BaO6SrTi2 (space group Fm-3m), -0.75% equibiaxial strain in (111) by MACE-MPA-0 (machine-learned potential) -> E(ε) − E(0) 1.679 meV per atom, mean in-plane stress (negative in compression) -2.860 GPa
CaPd5 (space group P6/mmm), at the lattice parameters of CaCu5 by PBEsol -> mean nearest-neighbour (NN) spacing 2.538 Å, Pd-site bond distance averaged over the first neighbor shell 2.482 Å